DFT results

* Bi3AlS6 (space group R3m): r²SCAN+D3(BJ) orientationally averaged effective hole mass (harmonic average) 0.780 m_e
* KZn₂AlS₄ (space group I4̄2m, No. 121): r²SCAN+D3(BJ)+SOC (remark: doubtful) orientationally averaged effective hole mass (harmonic average) 2.296 m_e
* Y2ZnGeO6 (space group R3): DFT (PBEsol) (remark: doubtful) orientationally averaged effective hole mass (harmonic average) 1.863 m_e
* RbLiCaTe₂ (space group I4̄m2, No. 119): r2SCAN meta-GGA orientationally averaged effective hole mass (harmonic average) 1.115 m_e
* ordered Cs₂Se₀.₅Te₀.₅ (space group R3̄m, No. 166): DFT (PBEsol) (remark: doubtful) orientationally averaged effective hole mass (harmonic average) 1.982 m_e
* Ba₂YAu₅S₆ (space group C2/m, No. 12): r2SCAN meta-GGA (remark: doubtful) orientationally averaged effective hole mass (harmonic average) 0.557 m_e
* InGaAl₂N₄ (space group P4̄2m, No. 111): AM05 orientationally averaged effective hole mass (harmonic average) 0.476 m_e
* Al₂AsPSe₆Te₂ (space group P1, No. 1): vdW-DF-cx orientationally averaged effective hole mass (harmonic average) 0.493 m_e
* K2Al2P2S (space group C2/m): DFT (PBEsol) orientationally averaged effective hole mass (harmonic average) 0.521 m_e, Hill shear modulus 21.48 GPa, polycrystalline Young's modulus (Hill) 53.65 GPa, Poisson's ratio (Voigt–Reuss–Hill average) 0.249, polycrystalline longitudinal elastic wave velocity vl 5.366 km/s
* LuCuO2 (space group R-3m): MS0 (remark: doubtful) orientationally averaged effective hole mass (harmonic average) 3.056 m_e
* ordered W₀.₂₅Mo₀.₇₅Te₂ (space group Imm2, No. 44): r²SCAN+SOC orientationally averaged effective hole mass (harmonic average) 0.558 m_e
* RbY2TlTe4 (space group P-6m2): r2SCAN meta-GGA orientationally averaged effective hole mass (harmonic average) 0.572 m_e
* Ba₃Be₃As₂PH₃ (space group R3, No. 146): DFT-LDA orientationally averaged effective hole mass (harmonic average) 1.956 m_e, excess enthalpy over a mechanical mixture of P3m1 BaBePH and P3m1 BaBeAsH -0.193 meV per atom
* SnHgS₂ (space group R3m, No. 160): optB88-vdW orientationally averaged effective hole mass (harmonic average) 0.833 m_e
* NaIF₂ (space group P6₃/mmc, No. 194): vdW-DF3-opt1 (remark: doubtful: the gap is so narrow that the bands may be inverted) orientationally averaged effective hole mass (harmonic average) 0.751 m_e
* TlCdFBr₂ (space group P2₁/m, No. 11): rVV10 (remark: doubtful) orientationally averaged effective hole mass (harmonic average) 1.140 m_e
* LiZn₂AlO₄ (space group I4̄2m, No. 121): DFT (PBEsol) orientationally averaged effective hole mass (harmonic average) 0.963 m_e, Hill shear modulus 47.10 GPa, polycrystalline Young's modulus (Hill) 125.2 GPa, elastic stiffness coefficient c11 152.5 GPa, elastic stiffness coefficient c12 98.02 GPa
* ZnSiN2 (space group P3m1): GLLB-SC orientationally averaged effective hole mass (harmonic average) 0.828 m_e
* Ag₂ZnSiS₄ (space group I4̄2m, No. 121): WC orientationally averaged effective hole mass (harmonic average) 1.005 m_e
* SrSc₂HfO₆ (space group P3̄m1, No. 164): r2SCAN meta-GGA orientationally averaged effective hole mass (harmonic average) 1.760 m_e, Hill shear modulus 52.80 GPa, polycrystalline Young's modulus (Hill) 142.2 GPa, elastic stiffness coefficient c11 213.5 GPa, elastic stiffness coefficient c12 111.0 GPa
* LiLuRuH₆ (space group F4̄3m, No. 216): DFT-LDA (remark: doubtful) orientationally averaged effective hole mass (harmonic average) 5.335 m_e
* Ba₃B₂Sn₃O₁₂ (space group P6̄2m, No. 189): DFT (PBEsol) (remark: doubtful) orientationally averaged effective hole mass (harmonic average) 2.203 m_e
* K₂Sr₂AsP (space group P4̄m2, No. 115): DFT (PBEsol) (remark: doubtful) orientationally averaged effective hole mass (harmonic average) 1.243 m_e
* InGaAlN3 (space group Cm): DFT (PBEsol) (remark: doubtful) orientationally averaged effective hole mass (harmonic average) 0.395 m_e
* Zr2PtS4Se2 (space group P3m1): rVV10 (remark: doubtful: the gap is so narrow that the bands may be inverted) orientationally averaged effective hole mass (harmonic average) 1.043 m_e
* CdZn2STeSe (space group C2): GLLB-SC orientationally averaged effective hole mass (harmonic average) 0.293 m_e
* AgSc₃As₂Se₂ (space group P4̄m2, No. 115): DFT-LDA orientationally averaged effective hole mass (harmonic average) 0.933 m_e
* CaZrP2O8 (space group P-3m1): MS-PBEl orientationally averaged effective hole mass (harmonic average) 2.554 m_e
* NaIBr₆ (space group R3̄, No. 148): DFT (PBEsol) (remark: doubtful) orientationally averaged effective hole mass (harmonic average) 2.293 m_e
* ordered SrBr₀.₅Cl₁.₅ (space group P4̄m2, No. 115): r2SCAN meta-GGA (remark: doubtful) orientationally averaged effective hole mass (harmonic average) 1.085 m_e
* Hf₂ZrS₂Se₄ (space group C2/m, No. 12): TASK orientationally averaged effective hole mass (harmonic average) 0.467 m_e
* Na₂BaSnCl₆ (space group R3, No. 146): DFT (PBEsol) (remark: doubtful) orientationally averaged effective hole mass (harmonic average) 7.855 m_e